DFT results

According to PBEsol on rescaled r2SCAN geometries, cleavage along a (111) plane doped with Ag at Cu sites in Cu (Fm-3m) (Γ_Ag = 6.03 nm⁻² (1 per 3 primitive 2D cells), cell charge q = 0, cleaved between atomic planes spaced by 2.06 Å) (remark: not checked against measurements) has a change in rigid work of separation per Ag atom relative to the pure crystal of -0.40 eV, a σ_max of the rigid traction–separation curve (estimated at the r²SCAN peak position) of 21.0 GPa and a relative change in maximum cleavage stress with respect to the pristine crystal, estimated at the separation where the r²SCAN traction peaks of -11.2 %.